Computed values

r²SCAN gives Fr2PtH2 in I4/mmm a ΔEf of -0.34 eV per atom. WC predicts that iron palladium boride (Fe₂PdB₂) in #127 (remark: doubtful: it includes the strain energy of another functional's geometry) has a ΔEf of -0.14 eV per atom. r²SCAN predicts that calcium rhodium gallium germanide (CaRh₂GaGe) in #129 has a ΔEf of -0.83 eV per atom. SCAN+rVV10 predicts that CrB-type NbB in Cmcm (remark: doubtful: it includes the strain energy of another functional's geometry) has a ΔEf of -0.82 eV per atom.